Compound, Symmetry, Theory, E_f [eV/atom]
Rb2MnZr2Se6, No. 12, r2SCAN+rVV10, -1.5
RbZn3F9, No. 191, DFT-r2SCAN, -2.3
Nd2Cu2Cd, P4/mbm, DFT-r2SCAN, -0.3
Na6Au2Ga, No. 166, DFT-r2SCAN, -0.2
ordered NiPtSn0.5Si0.5, No. 99, DFT-r2SCAN, -0.4
LiEuIrH6, No. 216, DFT-r2SCAN, -0.6
potassium hexafluoroplatinate(V), No. 148, DFT-r2SCAN, -1.9
La3PtO7, No. 63, DFT-r2SCAN, -2.8
Ta3C2, No. 164, DFT-r2SCAN, -0.6
Pd7B3, No. 186, DFT-r2SCAN, -0.2
Ba2Ca2OSe2F2, I4/mmm, DFT-r2SCAN, -3.1
Mg2RuPt9, No. 123, DFT-r2SCAN, -0.4
RbPdAuCl6, No. 8, r2SCAN+rVV10, -1.0
Au5Zn3, Cmmm, DFT-r2SCAN, -0.2
Sc2CrInC, No. 123, DFT-r2SCAN, -0.5
AgBr2Cl5, No. 1, r2SCAN+rVV10, -0.2
Ag4Au7Al, No. 164, DFT-r2SCAN, -0.1
Na2CdThS4, No. 10, DFT-r2SCAN, -1.6
CaSn7, Fm-3m, DFT-r2SCAN, 0.0
K4La3ScS8, No. 166, r2SCAN+rVV10, -2.1
TbCuSb2, No. 129, DFT-r2SCAN, -0.7
CsBaVO4, No. 62, DFT-r2SCAN, -2.9
La3Pt4Si2, No. 12, DFT-r2SCAN, -1.2
Fr3AgF4, No. 71, DFT-r2SCAN, -2.3
Ba4SbIBr2, No. 10, r2SCAN+rVV10, -1.8
Fe3CuAl4, No. 123, DFT-r2SCAN, -0.2
La5Ge3C, No. 193, DFT-r2SCAN, -0.7
Sr3GeCl2, No. 71, r2SCAN+rVV10, -1.8
Ba2MnTaO6, I4/mmm, r2SCAN+U, -3.1
GdNi3, R-3m, DFT-r2SCAN, -0.3
Ti3Pd2Zn3, No. 71, DFT-r2SCAN, -0.4
SrSiAs2, No. 15, r2SCAN+rVV10, -0.8